Simulation summary

compound & symmetry & case & method & electronic density of states near the Fermi level (within about 0.4 eV) [states/eV per atom] \\
\hline
Ba$_{2}$ScSnO$_{6}$ & Fm$\bar{3}$m & neutral Sn$_{\mathrm{i}}$, 30-atom cell & DFT (PBEsol) & 0.059 \\